First-principles data

compound & case & functional & remark & +1/0 trap level above the valence band edge of 4H-SiC [eV] & 0/-1 trap level above the valence band edge of 4H-SiC [eV] \\
\hline
an O vacancy with added H near the interface of SiO2 on the polar faces of 4H-SiC (model 3) & 0.8 Å into the amorphous SiO2 from interface 1, the Si face, (0001), of 4H-SiC against SiO2 & r2SCAN meta-GGA & one site in one model; its depth differs with its charge; the same calculation in HSE06 missed its lab check & 1.39 & 2.47 \\